DFT results

[transition-state theory on HSE06-D3(BJ)//r²SCAN+rVV10] amorphous SiO2 with 4.1 OH/nm², reaction [CH3O3S]* + Ru(tmm)(CO)3 → [CH3O3S]Ru(tmm)(CO)2* + CO (Ru(tmm)(CO)3 = tricarbonyl(trimethylenemethane)ruthenium) at a full inhibitor layer of methanesulfonic acid (bound by MeSO3H + OH* → CH3SO3* + H2O; 3.4 per nm²), less one molecule per cell,, 1.45 nm² slab cell, gas phase at 10 Pa (remark: not checked against measurements; an unconfirmed saddle; one patch of a glass that a learned potential made; the slab has a lower form; with estimated vibrations): log10 of the rate constant of the reaction from the adsorbed state in s⁻¹ (250 °C) = -7.3
[transition-state theory on optB88-vdW//r²SCAN+rVV10] clean Ru(0001) surface, reaction Ru(tmm)(CO)3 → Ru(tmm)(CO)3* (between the inhibitors; Ru(tmm)(CO)3 = tricarbonyl(trimethylenemethane)ruthenium) at a full inhibitor layer of trimethylamine (bound by NMe3 → C3H8N* + ½ H2; 3.2 per nm²), less one molecule per cell,, 1.57 nm² slab cell, gas phase at 10 Pa (remark: not checked against measurements; from a constrained structure, not a true saddle; the top may be a constrained point on the way into the layer; with estimated vibrations): log10 of the rate constant of the reaction from the adsorbed state in s⁻¹ (250 °C) = 10.3
[transition-state theory on HSE06-D3(BJ)//r²SCAN+rVV10] amorphous Si3N4 with 4.3 NH2 and 4.3 NH per nm², reaction NH2* + iPrOH → OiPr* + NH3 (iPrOH = isopropanol), 1.16 nm² cell, gas at 10 Pa (remark: r2SCAN+rVV10 missed its lab check on sticking probabilities; its edge-sharing tetrahedra may be unusually reactive; one patch of a glass that a learned potential made; the slab has a lower form; with estimated vibrations): log10 of the rate constant of the reaction from the adsorbed state in s⁻¹ (250 °C) = -3.2
[transition-state theory on HSE06-D3(BJ)//r²SCAN+rVV10] bare a-Al2O3, reaction MoF6 → MoF5* + F*, 1.11 nm² slab cell, gas phase at 10 Pa (remark: r2SCAN+rVV10 missed its lab check on sticking probabilities; a higher saddle may lie on the way; one patch of a glass that a learned potential made; the adsorbed molecule has a nearly broken bond): log10 of the rate constant of the reaction from the adsorbed state in s⁻¹ (250 °C) = 12.1